First-principles data

| Formula | Symmetry | System | Functional | Remark | Result | expt. |
|---|---|---|---|---|---|---|
| tetragonal Zr4CN3 | P4/mmm | (110) surface, slab thickness = 11.5 Å | rVV10 | - | density of states within about 0.2 eV of the Fermi level 0.376 states/eV per atom | - |
| FeCoNi | - | (001) film, about 11 Å thick (on the ordered crystal's own axes) | HISS | doubtful: the cells may be in different spin or electronic states, so their differences needn't come from the stated change | density of states within about 0.2 eV of the Fermi level 0.172 states/eV per atom; spin polarisation near the Fermi level 1.87 % | - |
| tetragonal Ti4Ag3 | I4/mmm | (110) surface, slab thickness = 4.1 Å | r²SCAN | - | density of states within about 0.2 eV of the Fermi level 1.301 states/eV per atom | - |
| tetragonal RhPd8 | I4/mmm | - | HSEsol | - | density of states within about 0.2 eV of the Fermi level 1.286 states/eV per atom | - |
| tetragonal Ta5Nb4Ru | P4/mmm | (110) surface, slab thickness = 9.1 Å | GGA-PBEsol | - | density of states within about 0.2 eV of the Fermi level 1.169 states/eV per atom | - |
| orthorhombic Au5Cu | Cmmm | (100) surface, slab thickness = 9.8 Å | SOGGA | doubtful | density of states within about 0.2 eV of the Fermi level 0.359 states/eV per atom | - |
| NaCl-type yttrium monoantimonide | - | - | r²SCAN | - | density of states within about 0.2 eV of the Fermi level 0.111 states/eV per atom | - |
| Hf6In5Sb | Cmmm | (010) surface, 13.2 Å film | mBEEF | - | density of states within about 0.2 eV of the Fermi level 0.667 states/eV per atom | - |
| Hf2CuGe | - | (010) film, about 8 Å thick (on the ordered crystal's own axes), with Au for the outermost Cu | WC | - | density of states within about 0.2 eV of the Fermi level 0.781 states/eV per atom | - |
| BaNi3 | R-3m | (11-20) surface, 10.2 Å film | GGA-PBEsol | - | density of states within about 0.2 eV of the Fermi level 1.277 states/eV per atom | - |
| trigonal Sc3AgIn2 | P-3m1 | (10-10) surface, slab thickness = 8.5 Å | r²SCAN | - | density of states within about 0.2 eV of the Fermi level 0.928 states/eV per atom | - |
| hexagonal Mn5Rh | P-62m | (10-10) surface, slab thickness = 3.8 Å | GGA-PBEsol | doubtful: the cells may differ in a second way, such as a distortion that only some of them made, so their differences needn't come from the stated change | density of states within about 0.2 eV of the Fermi level 1.030 states/eV per atom; spin polarisation near the Fermi level 36.71 %; largest spin moment on one atom 3.889 μB | - |
| hexagonal Mg3RhAl3Si2 | P-62m | - | LDA | doubtful | density of states within about 0.2 eV of the Fermi level 0.376 states/eV per atom | - |
| CrP | I41md | - | HSE | - | density of states within about 0.2 eV of the Fermi level 0.597 states/eV per atom; mean Fermi velocity 3.624 10⁵ m/s | - |
| VNi2Ga | I4/mmm | (100) surface, 7.8 Å film | r²SCAN | - | density of states within about 0.2 eV of the Fermi level 0.927 states/eV per atom | - |
| tetragonal ScRh2Si | I4/mmm | (100) surface, slab thickness = 8.2 Å | r²SCAN | - | density of states within about 0.2 eV of the Fermi level 0.417 states/eV per atom | - |
| tetragonal IrCo4 | I4/mmm | (001) surface, slab thickness = 8.5 Å | HSE | - | density of states within about 0.2 eV of the Fermi level 0.388 states/eV per atom; spin polarisation near the Fermi level -22.25 %; largest spin moment on one atom 2.120 μB | - |
| trigonal TaMo5 | P-3m1 | (11-20) surface, slab thickness = 4.5 Å | GGA-PBEsol | - | density of states within about 0.2 eV of the Fermi level 1.198 states/eV per atom | - |
| double perovskite strontium iron molybdate | I4/m | (100) surface, slab thickness = 11.0 Å | LDA | - | density of states within about 0.2 eV of the Fermi level 0.195 states/eV per atom; spin polarisation near the Fermi level -92.99 %; largest spin moment on one atom 3.574 μB | - |
| Fe2Co2Ge | - | (0001) film, about 12 Å thick (on the ordered crystal's own axes), with Ni for the outermost Fe | LDA | - | density of states within about 0.2 eV of the Fermi level 0.989 states/eV per atom; spin polarisation near the Fermi level -42.61 %; largest spin moment on one atom 2.280 μB | - |
| tetragonal CrMnAl | I4mm | (100) surface, slab thickness = 7.1 Å | MS1 | doubtful | density of states within about 0.2 eV of the Fermi level 0.528 states/eV per atom; spin polarisation near the Fermi level 7.64 %; largest spin moment on one atom 3.648 μB | - |
| L12 NbRu3 | - | - | r²SCAN | - | density of states within about 0.2 eV of the Fermi level 1.032 states/eV per atom; mean Fermi velocity 5.146 10⁵ m/s | - |
| LuCd | - | thin (110)-oriented layer, thickness ≈ 13 Å, In substituted for the outermost Cd | HSE | - | density of states within about 0.2 eV of the Fermi level 0.628 states/eV per atom | - |
| rhombohedral ScMoO2 | R-3m | (11-20) surface, slab thickness = 4.5 Å | r²SCAN | doubtful: a missing or small moment may come from starting with too little spin, or none | density of states within about 0.2 eV of the Fermi level 0.443 states/eV per atom | - |
| trigonal Pt7Ni2 | P-31m | (11-20) surface, slab thickness = 9.4 Å | r²SCAN | - | density of states within about 0.2 eV of the Fermi level 0.905 states/eV per atom; spin polarisation near the Fermi level -24.28 %; largest spin moment on one atom 1.297 μB | - |
| Ti2Rh | Cmcm | (001) surface, 6.5 Å film | r²SCAN | - | density of states within about 0.2 eV of the Fermi level 1.287 states/eV per atom | - |
| rhombohedral vanadium trioxide | - | - | vdW-DF | - | density of states within about 0.2 eV of the Fermi level 0.787 states/eV per atom; spin polarisation near the Fermi level 95.08 %; largest spin moment on one atom 1.878 μB | ordered moment 1.2 μB (for V) |
| orthorhombic Mg3PdAu | Cmcm | (001) surface, slab thickness = 9.4 Å | r²SCAN | - | density of states within about 0.2 eV of the Fermi level 0.380 states/eV per atom | - |
| tetragonal ZrTa5Nb4 | P4/mmm | - | LDA | - | density of states within about 0.2 eV of the Fermi level 1.446 states/eV per atom | - |
| ScPd2Sn | - | thin (10-10)-oriented layer, roughly 12 angstroms thick, using the ordered phase's crystallographic axes, outermost palladium atoms replaced by nickel | r²SCAN | - | density of states within about 0.2 eV of the Fermi level 0.586 states/eV per atom | - |
| monoclinic Y2CuAl3 | Cm | (010) surface, slab thickness = 6.6 Å | GGA-PBEsol | - | density of states within about 0.2 eV of the Fermi level 0.723 states/eV per atom | - |
| Sc4ZrRu5 | P4/mmm | (110) surface, 6.8 Å film | r²SCAN | - | density of states within about 0.2 eV of the Fermi level 1.050 states/eV per atom | - |